First-principles data

monoclinic HfZrTa2Te8 (P2/m) / r2SCAN+D3(BJ) / shortest Hf nearest-neighbour distance: 2.853 Å / maximum first-shell bond length around hafnium: 2.854 Å